Simulation summary

* Cu6TaVTe8 (P-4m2), +3% biaxial strain in the (110) plane: r2SCAN hole mass (harmonic mean over directions) 0.450 m_e, energy relative to the unstrained cell 9.141 meV/atom, mean in-plane stress, positive in tension 1.870 GPa
* AlCd2CuTe4 (No. 121): PET-MAD-S 1.6 (machine-learned potential) elastic constant C44 24.24 GPa, Poisson's ratio (Hill average) 0.328, longitudinal speed of sound in a polycrystal 3.510 km/s, transverse speed of sound in a polycrystal 1.776 km/s, elastic Debye temperature 188.5 K
* AlV2 (No. 63): HSEsol lowest optical phonon at the zone centre (negative if imaginary) -87.00 cm⁻¹
* VPd2 (Immm), -2% biaxial strain in the (010) plane: r2SCAN density of states within about 0.2 eV of the Fermi level 0.763 states/eV per atom, mean Fermi velocity 4.461 10⁵ m/s, energy relative to the unstrained cell 6.789 meV/atom, mean in-plane stress, positive in tension -4.274 GPa
* YMn3Ga9 (C2/m), +1.5% uniaxial strain along [001]: PBEsol lattice constant a 5.079 Å, lattice constant b 12.40 Å, lattice constant c 6.721 Å, density 7.454 g/cm³, mean distance to the nearest neighbour 2.558 Å, shortest distance from Mn to its first shell of neighbours 2.486 Å
* In4KRb3P4H4 (No. 160): PET-OMAD-S (machine-learned potential) (remark: without LO-TO splitting) top optical phonon 1429 cm-1
* CrBiCl6 (No. 5), in the BiCrBr6 lattice: rVV10 largest spin moment on one atom 2.761 μB
* UOsGa5 (P4/mmm), +1% biaxial strain in the (100) plane: PBEsol net moment 0.00 μB/atom
* Ga2Au2Pd3 (No. 12): r2SCAN lattice constant a 7.482 Å, lattice constant b 4.339 Å, lattice constant c 7.359 Å, density 12.59 g/cm³, mean distance to the nearest neighbour 2.618 Å, β of the conventional cell 109.8 °
* HgKBr3 (No. 221): PET-OMAD-S (machine-learned potential) (remark: without LO-TO splitting) top optical phonon 158 cm-1
* PbFBr (No. 63): HSE06 (remark: doubtful) mean electron mass 0.35 m_e
* Ta4Ir5Sb5 (I-4): mBJ mean electron mass 0.58 m_e
* Na4Si3Ge (Pmm2): LDA density of states within about 0.2 eV of the Fermi level 0.265 states/eV per atom
* Ga2AlAg3S6 (No. 159), uniaxial strain ∥ [11-20]: +2.4%, transverse dimensions constant: HSE06 theoretical band gap 2.03 eV
* TlZr5 (No. 189): RPA@r2SCAN energy relative to the Cmmm structure 44.72 meV/atom
* Ti2MgSrN4 (No. 99): r2SCAN (remark: doubtful) mean electron mass 0.32 m_e